Calculated properties

Y3CBi (No. 65), (110) slab by the study of adsorption in BEEF-vdW (on RPBE's structures) -> Bayesian error estimate σ for the adsorption energy of oxygen (BEEF-vdW) 0.46 eV